crystal; space group; case; functional; outward displacement of the outermost N atoms relative to the slab centre [Å]
LaSi3N5; P212121; (010) surface, ending in N over Si; r2SCAN meta-GGA; -0.09